NbRuSi (Ima2): theory against experiment

Band gap. Calculations give 0.00 eV with PBE and 0.00 eV with r²SCAN. In the lab it is 0 eV (TiFeSi type, oI36, a metal, no gap).